At the r2SCAN on HSE06 geometries level, P substituting for N neighboring interstitial N in wurtzite gallium nitride (charge 0, spin 1/2, about Cs symmetry, nucleus: Ga with 4 N at 1.93 to 1.96 Å, 5.07 Å from the atom with the most spin, mean of 2 alike) (remark: the isotropic part lacks core polarization; in a test radical the isotropic part was over 25% off the all-electron value) shows a ⁶⁹Ga isotropic hyperfine coupling of 28.7 MHz and an anisotropic part (A∥ − a$_{iso}$)/2 of the ⁶⁹Ga hyperfine interaction of 2.16 MHz.